When B_Si at the (103)[010] symmetric tilt grain boundary in C11b MoSi₂ (area per solute atom of 0.99 nm²) is calculated with RPBE (remark: not checked against measurements), the segregation energy from a substitutional site in bulk MoSi2 (negative if bound) (most stable site) is -0.37 eV.